Q: What does DFT-HSE06 give for an O vacancy near the interface of Si2N2O on Si(001) (4.0 Å into the amorphous Si2N2O from interface 1, at a site bonded to 2 Si) (remark: one site in one model; one charge is only metastable; this method missed its lab check)?
A: The trap energy E$_T$ − E$_V$ for the +1/0 transition, with respect to the a-Si$_2$N$_2$O valence band is 0.44 eV and the thermodynamic transition level (+1/0), energy below the conduction band minimum of amorphous Si$_2$N$_2$O is 4.57 eV.